DFT results

Nb2TaN3(010) (Amm2), 7.4 Å film; r²SCAN; density of states within about 0.2 eV of the Fermi level: 0.491 states/eV per atom
H12CrN4Cl2I (C2/m); r²SCAN; largest spin moment on one atom: 2.931 μB